Simulation summary

crystal; space group; case; theory; remark; result
InGa3P3Sb; P3m1; (11-20) surface, 10.1 Å film; mBEEF; -; IP 5.18 eV
CaLa2Zn; Immm, orthorhombic; -; GGA-PBEsol; -; cell volume per atom 29.8 A^3/atom
Y5NiPb3; P63/mcm; Au substituting for Ni, 1 in 4; optB86b-vdW; -; average DOS within approximately ±0.4 eV of the Fermi level 0.777 states/eV per atom
ordered Ge0.75Si0.25C; P-6m2, hexagonal; Va_Ge^0 (site 2 of 2), supercell of 32 atoms; rVV10; doubtful; "total spin magnetic moment of the cell 0.500 μ_B; largest local magnetic moment (spin contribution) 0.391 μ_B"
(110) Pd3Ti5 surface; P4/mmm, tetragonal; film thickness 4.1 Å; SevenNet-0 (machine-learned potential); -; specific surface energy 1.49 J/m²
(110) In2IrRh surface; Fm-3m, cubic; film thickness 6.8 Å; r2SCAN-L; doubtful: it includes the strain energy of another functional's geometry; specific surface energy 1.08 J/m²
YRh2B2C; -; (100) film, about 8 Å thick, with Cu for the outermost Rh; HSE; -; "average DOS within approximately ±0.2 eV of the Fermi level 0.305 states/eV per atom; spin polarization around the Fermi energy 33.53 %; largest local magnetic moment (spin contribution) 0.076 μ_B"
FeIr7; Fm-3m, cubic; -; HSE; -; "average DOS within approximately ±0.4 eV of the Fermi level 0.578 states/eV per atom; largest local magnetic moment (spin contribution) 3.732 μ_B"
GaH2Rb; Pnma, orthorhombic; Ge_Ga, substituted fraction x = 1/16; HSE; -; "calculated widest gap in the density of states around EF 1.673 eV; calculated ε(lowest unoccupied) − ε(highest occupied) 0.000 eV"
CdMg3O8Zn4; C2, monoclinic; Ni_Zn (site 1 of 3), substituted fraction x = 1/8; rev-vdW-DF2; -; "total spin magnetic moment of the cell 2 μ_B; largest local magnetic moment (spin contribution) 1.536 μ_B"
(001) Ni4S surface; P-42_1c, tetragonal; film thickness 7.5 Å; MS1; -; calculated energy gap 0.00 eV
Ti4C3Bi; R-3m; (11-20) surface, 4.7 Å film; r2SCAN+SOC; -; work function 3.85 eV
PuIr2; Fd-3m; Zr substituting for Pu, 1 in 8; LDA; -; "average DOS within approximately ±0.4 eV of the Fermi level 2.038 states/eV per atom; spin polarization around the Fermi energy 66.22 %; total spin magnetic moment of the cell 33.38 μ_B; largest local magnetic moment (spin contribution) 4.683 μ_B"
AlCoTi; Cmcm, orthorhombic; Va_Al^0, supercell of 36 atoms; GGA-PBEsol; -; average DOS within approximately ±0.4 eV of the Fermi level 0.858 states/eV per atom
Ca2PtNiN; P4/mmm; Pd substituting for Pt, 1 in 6; GGA-PBEsol; -; substitution energy 0.31 eV
CoRu5Ta4; C2/m, monoclinic; -; PET-OMat-S (machine-learned potential); -; Debye temperature derived from elastic moduli 363.8 K